Calculated properties

1. Pd$_5$Cd (C2/m, monoclinic): GGA-PBEsol density of states within about 0.2 eV of the Fermi level 1.358 states/eV per atom
2. Ta$_2$Ni$_3$ (P4/nmm, tetragonal): OFR2 density of states within about 0.2 eV of the Fermi level 0.476 states/eV per atom
3. RhNiAgRu$_3$ (Amm2, orthorhombic): GGA-PBEsol density of states within about 0.2 eV of the Fermi level 1.527 states/eV per atom
4. FeMg2Al3Ga3 (P-62m): MS-B86bl density of states within about 0.2 eV of the Fermi level 0.531 states/eV per atom